PET-OMat-S (machine-learned potential) predicts that RbCaVI5Cl (space group P1) has a shear sound speed (polycrystalline) of 1.010 km/s and an elastic Debye temperature θD of 95.83 K.
LDA predicts that the point defect Va_Sc[0] (site 1 of 2) in rhombohedral ordered Sc0.5Al0.5N (space group #160) (periodic cell with 32 atoms) (remark: doubtful: the moment doesn't fit the electron count, so bands are partly filled on this k-mesh) has a net spin magnetisation per cell of 1.125 Bohr magnetons and a max. atomic spin moment ms of 0.813 Bohr magnetons.
HSE06 gives tetragonal ZrHfN2O (space group #107) a computed energy band gap of 2.9 eV.
PET-OMat-S (machine-learned potential) gives the point defect Sr_Ba (6-fold site) in tetragonal barium rhodium oxide Ba4RhO6 (space group #139) (site fraction 1/12) a ΔE_sub of -0.2 eV.
PBEsol gives the point defect Sn_i[0] in cubic copper tin oxide Cu6SnO8 (space group #225) (periodic cell with 30 atoms) a density of states N(E) averaged over approximately EF ± 0.4 eV of 0.478 states/eV per atom.
PBEsol gives Pd substituting for Au in Y3Au2Al3 (space group P31m) (1 in 6) a ΔE_sub of -0.1 eV.
PBEsol predicts that the point defect Ba_Y in orthorhombic YAlO3 (yttrium orthoaluminate) (space group #62) (site fraction 1/8) has a computed maximum bandgap in the neighbourhood of the Fermi energy of 5.155 eV and a computed HOMO-LUMO energy gap ΔEHL of 0.000 eV.
r2SCAN predicts that a neutral V-on-Li antisite (site 5 of 5) in Li3VF6 (space group C2/c) (60-atom cell) has a mean outward relaxation of the nearest neighbours around the defect of 0.007 Å and a largest host-atom relaxation distance of 0.239 Å.
PBEsol predicts that a neutral Ti vacancy (site 2 of 3) in Ti5O (space group C2/c) (36-atom cell) has a density of states N(E) averaged over approximately EF ± 0.4 eV of 0.915 states/eV per atom.
HSE06 predicts that tetragonal Cs2TeCl4Br2 (space group #139) has a cell volume per atom of 36 Å³/atom.
HSE12 gives the (001) surface of PdTeI (space group P42/mmc) (8.4 Å film) an electron work function of 4.9 eV.
PET-OMat-S (machine-learned potential) gives the (101) surface of Zr4PtGa (space group P4/mcc) (4.2 Å film) a surface energy σ of 1.6 J m-2.